First-principles data

Crystal & Case & Theory & Remark & Reaction energy of ligand uptake [eV] \\
\hline
chlorinated monoclinic HfO2(-111), with 9.2 Cl per nm² & reaction Hf(OCH3)3* + Cl* + CH3OH(g) → Hf(OCH3)4* + HCl(g) at a top Hf atom (originally bonded to 4 O and 3 Cl), 1.31 nm² cell & ωB97M-V//r²SCAN+rVV10 & not checked against measurements; a state may be metastable; includes the strain of a crowded layer; may include a rearrangement of the surface & 0.02 \\
fluorinated monoclinic HfO2(-111), with 18.3 F per nm² & reaction HfH* + F* + SiH4(g) → HfH2* + SiH3F(g) at a top Hf atom (originally bonded to already come out onto the surface, 6.3 Å from its site, and has 6 F), in a rebuilt form of the surface, 1.31 nm² cell & rev-vdW-DF2//r²SCAN+rVV10 & not checked against measurements; the surface has many rebuilt forms, and lower ones may exist; the surface is metastable, as it has a lower form & 0.86 \\
surface-fluorinated α-Al$_2$O$_3$(0001), 15.3 F nm⁻² & reaction Al(OCH3)* + F* + CH3OH(g) → Al(OCH3)2* + HF(g) at a top Al atom (originally bonded to 3 O and 3 F), A = 1.37 nm² per surface cell & r²SCAN+rVV10 & not checked against measurements; a state may be metastable & 0.30 \\
β-ZrF4(100) & reaction ZrH* + F* + SiH4(g) → ZrH2* + SiH3F(g) at a top Zr atom (originally bonded to 6 F), 1.54 nm² cell & ωB97M-V//r²SCAN+rVV10 & not checked against measurements & 0.95 \\
non-crystalline AlF$_3$ & reaction Al* + F* + HCOOH(g) → Al(HCOO)* + HF(g) at a top Al atom (originally bonded to 5 F), A = 1.39 nm² per surface cell & rev-vdW-DF2//r²SCAN+rVV10 & not checked against measurements; one site of one small amorphous model & -0.37 \\
non-crystalline HfF$_4$ & reaction HfBr2* + F* + SiBr4(g) → HfBr3* + SiFBr3(g) at a top Hf atom (originally bonded to 6 F), A = 1.39 nm² per surface cell & ωB97M-V//r²SCAN+rVV10 & not checked against measurements; a state may be metastable; one site of one small amorphous model & -0.09 \\